Calculations on cyclo[C(O)CCH2CHCHCCHCH]* + O* → cyclo[C(O)CCHCHCHCCHCH]* + OH* on Rh(100) with harmonic transition-state theory on r²SCAN+rVV10//rev-vdW-DF2 (remark: the same calculation in rev-vdW-DF2 missed its lab check on barriers) yield a log10 of the forward rate coefficient in s⁻¹ per surface site at 200 °C, for unit coverages of the reactants of 2.0, a log10 of the forward rate coefficient in s⁻¹ per surface site at 300 °C, for unit coverages of the reactants of 3.9, a log10 of the forward rate coefficient in s⁻¹ per surface site at 400 °C, for unit coverages of the reactants of 5.3 and a common logarithm of the rate constant of the back reaction in s⁻¹ per site, at 300 °C and unit coverages of 2.9. With harmonic transition-state theory on r²SCAN+rVV10//rev-vdW-DF2, we obtain for the surface reaction NH3(ads) + Cl(ads) → NH2(ads) + HCl(ads) on Ir(111) bearing 7.8 preadsorbed Cl per nm² (periodic surface cell of 1.03 square nanometres) (remark: the same calculation in rev-vdW-DF2 missed its lab check on clean surfaces' barriers; the layer rearranges into a higher form than its reference, and a lower one may exist; the barrier may be too high, as the path starts above the reactants' lowest state; the search may have missed a lower arrangement of the layer) a log10 of the forward rate coefficient in s⁻¹ per surface site at 200 °C, for unit coverages of the reactants of -4.3, a log10 of the forward rate coefficient in s⁻¹ per surface site at 300 °C, for unit coverages of the reactants of -0.8, a log10 of the forward rate coefficient in s⁻¹ per surface site at 400 °C, for unit coverages of the reactants of 1.6 and a common logarithm of the rate constant of the back reaction in s⁻¹ per site, at 300 °C and unit coverages of 10.9. Calculations on the reaction Ru(CH2CHCHCH2)(PhEt)* + O* → Ru(CH2CHCHCH2)* + cyclo[C(CH2CH3)(O)CHCHCHCHCH]* on Ru(0001) precovered with 5.0 O per nm² (1.59 nm² cell, PhEt: ethylbenzene) with harmonic transition-state theory on RPBE//rev-vdW-DF2 (remark: a pose with a barely broken bond is lower; an adsorbed state may be short-lived; the barrier may be far too high, as the path may not begin at the reactant's lowest pose; the barrier may be too low, as DFT didn't follow the whole path; DFT didn't follow the whole path; may be too fast, as any rise to the separated fragments isn't counted) yield a log10 of the forward rate coefficient in s⁻¹ per surface site at 200 °C, for unit coverages of the reactants of 2.7, a log10 of the forward rate coefficient in s⁻¹ per surface site at 300 °C, for unit coverages of the reactants of 4.5 and a log10 of the forward rate coefficient in s⁻¹ per surface site at 400 °C, for unit coverages of the reactants of 5.8.